Simulation summary

r²SCAN+rVV10 predicts that an O atom (bonded to C and Si) of intact adsorbed Si(OEt)4 on clean (100)-oriented TiN surface (θ = 0.86 nm⁻²) has a bond length O-C of 1.41 Å, a bond length O-Si of 1.68 Å and a height above the adsorbate-free surface's top heavy atom of 3.7 Å.
r²SCAN on HSE06 geometries predicts that a Cr-for-Si substitution (CrSi) in 3C-SiC (space group F-43m, #216) (3C polytype, charge +1, spin 1/2, about D2d symmetry, nucleus: Si with 4 C at 1.88 to 1.92 Å, 3.09 Å from the atom with the most spin, mean of 4 alike) has a net spin on the atom (in its Voronoi cell) of -0.003 electrons.
HSE predicts that a Si vacancy with added 4 H near the interface of pseudomorphic Si0.75Ge0.25 on Si(001) (within Si0.75Ge0.25, 3.4 Å from interface no. 1) (remark: one site in one model; a nearby site is lower; a lower state of another sort isn't counted; not checked against measurements) has a binding energy (positive if bound) relative to 4 separate atoms of interstitial H 8.3 Å into the Si0.75Ge0.25 (Fermi level at the VBM of Si0.75Ge0.25) of 7.17 eV.
PBE0-D3(BJ) on a saddle from the learned potential OrbMol-v2 predicts that NbI5 + HN(CH3)2 → Nb(N(CH3)2)I4 + HI (protonolysis, gas phase) (remark: not checked against measurements; DFT didn't confirm this saddle) has a transition-state electronic energy relative to the separated reactants (singlet path, step 1 of 2) of 1.6 kJ/mol.
r²SCAN-D4/SMD//B3LYP-D4 predicts that the aqueous cleavage of the Si-C bond of Si(OH)F2-CH2SiH3 (a cluster model of SiC or SiCO) by water (helped by ethylenediamine) (3 additional explicit water molecules, 1 M etchant, associative pathway, not the lowest path found) (remark: this method missed its lab check) has a Gibbs energy barrier at 25 °C (largest rise from the reactants or any minimum reached first) of 121.5 kJ/mol.
LAK on r²SCAN geometries gives an In atom (bonded to 5 O; 3.67 Å from the defect) at an O vacancy with one H 3.6 Å away (charge -1; as H on metal; the missing O was bonded to 1 In and 3 Zn; the metals nearest to the vacant site are In at 2.0 Å, Zn at 2.1 Å, In at 2.4 Å, In at 2.6 Å and Zn at 3.1 Å) in amorphous In-Zn oxide (In:Zn = 1:1) (remark: such values missed their lab check, which had only other elements; a learned potential made the glass; it may ionize in a larger cell; metals trap two of the electrons, and in HSE06 such forms are almost never as stable as charge +1) a quadrupole coupling C_Q of ¹¹⁵In of -171 MHz.
optB88-vdW on rev-vdW-DF2 geometries predicts that an ordered monolayer of the phosphonic acid C18H39O3P (R-PO(OH)2 → RPO3H* + ½ H2, R = octadecyl) on bare Nb(110) (4.34 molecules per nm², 1 per cell) (remark: this kind of calculation missed its lab check; such changes were mostly too negative; noisy by about 0.05 eV) has a change in work function on coating of -2.29 eV.
HSE06 on r²SCAN+rVV10 geometries predicts that zinc-blende-type AlN alloyed with Ca and Sn at cation fractions of 12.5% and 12.5%, respectively (fully relaxed, single Al36Ca6Sn6N48 SQS) (remark: not checked against measurements) has a highest filled level relative to the wurtzite phase's (aligned at the anions) of -0.33 eV and a lowest empty level relative to the wurtzite phase's (aligned at the anions) of 0.04 eV.
r²SCAN gives a Sc-for-Hf substitution next to a N-for-O substitution (ScHf–NO) in ordered Hf0.5Zr0.5O2 (space group Pc, #7) (polar orthorhombic phase, Hf and Zr in alternate (001) planes, charge +3, at a 3-fold site of O, C1 symmetry, atom: the defect's N, with 2 O, 1 Sc and 1 Hf as neighbours) a single-atom (Einstein) wavenumber (stiffest axis, with all other atoms held) of 919 cm-1, a single-atom (Einstein) wavenumber (middle axis, with all other atoms held) of 724 cm-1 and a single-atom (Einstein) wavenumber (softest axis, with all other atoms held) of 411 cm-1.
ωB97M-V//ωB97X-D3(BJ) gives the product complex of the gas-phase protolysis Rh(hfac)(CO)2 + HCl → RhCl(CO)2 + Hhfac (singlet; Hhfac: hexafluoroacetylacetone (enol), hfac: hexafluoroacetylacetonate) (remark: not checked against measurements) an enthalpy at 298 K relative to the separated reactants of -8.2 kJ/mol.
a collision-limit estimate on ωB97M(2)//PBE0-D3(BJ) predicts that the gas-phase reaction InMe2(NiPr2) → InMe2 + NiPr2 (remark: not checked against measurements) has a log10 of an upper bound on the high-pressure rate constant in s⁻¹ (400 °C) of -0.4.
HSE predicts that oxygen-vacancy–chlorine complex near the interface of an amorphous La2O3 film on amorphous SiO2 (in the amorphous La2O3, 1.8 Å away from interface 1) (remark: one site in one model; the glass itself may hold the carrier; includes a wider rearrangement of the stack; this method missed its lab check) has a transition level above valence band of amorphous La2O3 (+1/0) of 4.50 eV and a transition level above valence band of amorphous La2O3 (0/-1) of 4.51 eV.
rev-vdW-DF2 predicts that an ordered monolayer of the thiol C11H25NS (R-SH → RS* + H*, R = 11-aminoundecyl, H* on a surface anion) on rutile SnO2, clean (110) surface (remark: not checked against measurements; sensitive to the slab's thickness; a small difference, which magnifies errors) has a reaction energy per added molecule (on going from 2.33 to 3.11 per nm², negative if favourable) of -2.3 eV and a reaction energy per added molecule (on going from 3.11 to 4.66 per nm², negative if favourable) of -1.0 eV.
HISS predicts that an O vacancy in amorphous In-Hf-Zn oxide (In:Hf:Zn = 3:1:2) (23 sampled sites that can trap electrons, Fermi level at the conduction band minimum) (remark: a learned potential made the glass; not checked against measurements) has a share of sites whose stable charge is 0 of 57 % and a share of sites whose stable charge is +2 of 43 %.
harmonic transition-state theory on r²SCAN+rVV10//rev-vdW-DF2 gives cyclo[CCH2CH2CHCHCH2CH2CH]* + O* → cyclo[CCCH2CH2CHCHCH2CH2]* + OH* on Ir(100) (remark: the same calculation in rev-vdW-DF2 missed its lab check on barriers) a log10 of the forward rate constant in s⁻¹ (200 °C, per site at unit coverages) of 9.1, a log10 of the forward rate constant in s⁻¹ (300 °C, per site at unit coverages) of 9.8, a log10 of the forward rate constant in s⁻¹ (400 °C, per site at unit coverages) of 10.3 and a log10 of the backward rate constant in s⁻¹ (300 °C, per site at unit coverages) of 2.2.
rev-vdW-DF2 gives SiH3SiH2SiH2 on Si-terminated CoSi2(111) with 0.7 iPr-DAD nm⁻² preadsorbed (1.49 nm² cell, iPr-dad: 1,4-diisopropyl-1,4-diazabutadiene) (remark: an adsorbed state may be short-lived) a shortest bond from adsorbate Si to surface Co of 2.36 Å, a shortest bond from adsorbate Si to surface Si of 2.82 Å, a longest Si-H bond length within the adsorbate of 1.52 Å and a longest Si-Si bond length within the adsorbate of 2.38 Å.
rev-vdW-DF2 predicts that the reaction AlH3(N(CH3)3)* → AlH3* + N(CH3)3* on Al-terminated D023-ZrAl3(110) (remark: this method puts whole depositions too far uphill) has a reaction energy (each species adsorbed separately) of -0.21 eV.
rev-vdW-DF2 gives the reaction AlH(CH3)2* → AlH(CH3)* + CH3* on Al/Co-terminated CoAl(110) precovered with 6.6 Cl per nm² (0.91 nm² cell) (remark: this method puts whole depositions too far uphill; a bond is so stretched that an adsorbate may be little more than its pieces; an adsorbed state may be short-lived) a reaction energy (each species adsorbed separately) of -0.24 eV.
r²SCAN predicts that an O vacancy with added NH near the interface of orthorhombic Hf0.5Zr0.5O2(100) on amorphous SiO2 (0.3 Å into the orthorhombic Hf0.5Zr0.5O2 from interface 1) (remark: one site in one model; one charge is only metastable; the same calculation in HSE06 missed its lab check) has a transition level above valence band of orthorhombic Hf0.5Zr0.5O2 (0/-1) of 4.59 eV.
HSEsol predicts that a Li-for-Ga substitution next to a Ge-for-Ga substitution (LiGa–GeGa) in wurtzite GaN (space group P63mc, #186) (energetically preferred configuration in each charge state) (remark: not checked against measurements) has a transition level above valence band (0/-1) of 0.76 eV, a pressure coefficient of the transition level's height above the valence band (0/-1) of -8 meV/GPa and a pressure coefficient of the transition level's depth below the conduction band (0/-1) of 45 meV/GPa.
ωB97M-V//ωB97X-D3(BJ) predicts that Sb(NCO)3⁺ → Sb(NCO)2⁺ + NCO (gas phase) (remark: not checked against measurements) has a dissociation energy at 0 K of 1.30 eV.
LAK on r²SCAN geometries gives a Zn atom (bonded to 4 O; 2.52 Å from the defect) at interstitial H (charge -1; as a hydroxyl; nearest metals Zn at 2.5 Å, Zn at 2.5 Å, Zn at 2.5 Å, Zn at 2.6 Å and Zn at 3.1 Å) in amorphous In-Zn oxide (In:Zn = 1:5) (remark: such values missed their lab check; a learned potential made the glass; it may ionize in a larger cell; metals trap two of the electrons, and in HSE06 such forms are almost never as stable as charge +1) a quadrupole coupling C_Q of ⁶⁷Zn of -20.3 MHz.
HSE gives an Al vacancy defect next to a Ca-for-Al substitution (VAl–CaAl) in corundum (Al2O3) (charge -3, spin 1/2, about C1 symmetry, nucleus: Al with 6 O at 1.79 to 1.99 Å, 1.79 Å from the atom with the most spin) (remark: the isotropic part lacks core polarization) a principal ²⁷Al hyperfine value (smallest in size) of -15.6 MHz, a principal ²⁷Al hyperfine value (middle in size) of -20.0 MHz and a principal ²⁷Al hyperfine value (largest in size) of -20.5 MHz.
ωB97X-D3(BJ) gives the BBr3 + TiCl4 → BBr2Cl + TiBrCl3 TS (ligand exchange, gas phase) (reaction step 1 of 2 on the singlet potential energy surface) a Ti-Br distance (bond that the reaction forms) of 2.84 Å and a Ti-Br Mayer bond order (bond that the reaction forms) of 0.38.
RPBE on rescaled r²SCAN geometries gives the V_B–O complex in TaB2 (space group P6/mmm, #191) (nearest neighbors of O: 1 B) (remark: not checked against measurements; the real crystal is probably full of vacancies, unlike this ideal one) a binding energy of interstitial O to the vacancy (positive if they attract, without zero-point energy) of 0.57 eV and a binding energy of interstitial O to the vacancy (positive if they attract, with zero-point energy from r2SCAN) of 0.60 eV.
r²SCAN+rVV10 with HSE06 band edges predicts that Ga on Mg's site in MgZnSe2 (space group P-4m2) (an ordered alloy, in the growth that favours it most, with chemical potentials relative to the elements of 0 eV for Ga and -1.59 eV for Mg) (remark: not checked against measurements) has a formation energy with Fermi level at valence band top (charge +1) of -1.62 eV, a formation energy with Fermi level at valence band top (charge -1) of 3.93 eV and a formation energy with Fermi level in mid gap of -0.15 eV.
r²SCAN gives an O atom (bonded to 2 In, 1 Ga and 1 Zn; to 2 In and 1 Ga without the defect; 2.72 Å from the defect) at an O vacancy holding one H (charge -1; as H on metal; the missing O was bonded to 1 In, 1 Ga and 2 Zn; nearest metals Zn at 1.6 Å, Ga at 1.7 Å, Zn at 2.0 Å, In at 2.6 Å and Zn at 3.2 Å) in In-Ga-Zn oxide (amorphous, 4:2:3 metal atomic ratio) (remark: not checked against measurements; a learned potential made the glass; it may ionize in a larger cell; metals trap two of the electrons, and in HSE06 such forms are almost never as stable as charge +1; without the cell's charged background, about 0.2 eV higher per unit of positive charge; with the core hole its sign may differ) an initial-state O 1s binding-energy shift (relative to its element's mean in the defect-free film) of -0.12 eV and an initial-state O 1s binding-energy shift (relative to the same atom without the defect) of -0.11 eV.
r²SCAN predicts that a Ga atom (bonded to 5 O; 3.50 Å from the defect) at interstitial H (charge -1; as H on metal; nearest metals Ga at 1.6 Å, Ga at 2.8 Å, Ga at 2.9 Å, Ga at 3.0 Å and Ga at 3.2 Å) in amorphous Ga2O3 (remark: such values missed their lab check; a learned potential made the glass; usually not the lowest form at this charge) has a quadrupole coupling C_Q of ⁷¹Ga of 12.4 MHz and a field-gradient asymmetry η of 0.68.
LAK on r²SCAN geometries predicts that an O atom (bonded to 2 In and 2 Zn at 1.97 to 2.21 Å) in a-InZnO (In:Zn = 5:1) (quenched sample no. 5, free of defects) (remark: such values missed their lab check; a learned potential made the glass) has a quadrupole coupling C_Q of ¹⁷O of 1.71 MHz.
LDA predicts that a bilayer of GaSe-type GaInSe2 (Se-In-Ga-Se from the bottom) on ZrSe2 in AbC BaaB stacking (stacking sequence read from the bottom up, capital letters denote anions, lattice-matched by strain) (remark: not checked against measurements) has an energy relative to AbC AccA stacking of 25.14 meV per unit cell, an interlayer spacing between the facing atomic planes of 2.997 Å, an electrostatic potential step (vacuum above minus below) of 234.0 mV, an interlayer shear mode of rigid layers of 9.8 cm-1 and an interlayer breathing mode of rigid layers of 28.0 cm-1.
r²SCAN gives an O atom (bonded to 4 In; 3.77 Å from the defect) at an O vacancy holding two H (charge 0; as two H on metals; the missing O was bonded to 2 In and 2 Zn; nearest metals Zn at 2.1 Å, In at 2.3 Å, In at 2.5 Å, In at 3.0 Å and Zn at 3.3 Å) in a-InZnO (In:Zn = 2:1) (remark: not checked against measurements; a learned potential made the glass; includes a lasting rearrangement of the glass; with the core hole its sign may differ) an initial-state O 1s binding-energy shift (relative to its element's mean in the defect-free film) of -0.05 eV and an initial-state O 1s binding-energy shift (relative to the same atom without the defect) of -0.39 eV.
PBEsol on r²SCAN geometries gives a substitutional Rh impurity (RhAl) in Al (space group Fm-3m, #225) (remark: not checked against measurements) a solution energy (against bulk Rh) of -1.97 eV.